Simulation summary

Crystal & Symmetry & Case & Theory & Result \\
\hline
LaNiSnSi & Cmcm & +3.6% shear strain between [100] and [010] & r²SCAN & average nearest-neighbor distance 2.601 Å; distance from silicon to the closest atom in its first coordination shell 2.366 Å; longest Si bond length in the first coordination shell 2.385 Å \\
Ru2PtNiAl4 & P4mm & - & r2SCAN+rVV10 & V/N 13.1 Å3/atom \\
Fe₅GaSi₂ & I4/mmm & at the lattice parameters of Fe₅GaGe₂ & PBEsol & density of states within about 0.2 eV of the Fermi energy 0.538 states/eV per atom; spin polarization near the Fermi level 27.05 %; largest atomic spin magnetic moment 2.388 Bohr magnetons; magnetocrystalline anisotropy per atom (positive favours an easy axis over an easy plane) -0.008 meV/atom; MAE per unit volume (positive for easy-axis anisotropy) -0.115 MJ/m³; local orbital moment on the most magnetic species 0.008 Bohr magnetons \\
CrMo₄Ni & P3m1 & - & PBEsol & formation enthalpy 0.39 eV per atom \\
HfZr7 & Immm & +2.4% biaxial strain in the (100) plane & r²SCAN & unit-cell parameter a 3.104 Å; b lattice parameter 10.16 Å; lattice parameter c 12.15 Å; D_calc 7.083 g/cm^3; average nearest-neighbor distance 3.016 Å; distance from zirconium to the closest atom in its first coordination shell 2.987 Å \\
Sr₂AuPd₃Ga₄ & P4̄m2 & - & PBEsol & density of states within about 0.2 eV of the Fermi energy 0.539 states/eV per atom \\
Zn₂GeVAs₄ & I4̄2m & at the lattice parameters of Zn₂GeSiAs₄ & r²SCAN & density of states within about 0.2 eV of the Fermi energy 0.139 states/eV per atom; spin polarization near the Fermi level 71.11 %; largest atomic spin magnetic moment 1.271 Bohr magnetons \\
WV2CrN4 & Cmmm & - & r²SCAN & D_calc 8.687 g/cm^3; average nearest-neighbor distance 2.091 Å; unit-cell parameter a 5.965 Å; b lattice parameter 8.515 Å; lattice parameter c 2.964 Å; ⟨dNN⟩ (W site, 6-fold coordination) 2.147 Å \\